{"compound": "Cs2TiSe3", "space_group": "Cmcm", "method": "DD-r2SCANH", "computed minimum direct energy gap [eV]": 2.475}
{"compound": "rhombohedral Sc₂CdO₄ (scandium cadmium oxide)", "space_group": "R3m", "system": "using the Sc₂ZnO₄ cell parameters", "method": "r²SCAN", "computed minimum direct energy gap [eV]": 2.983}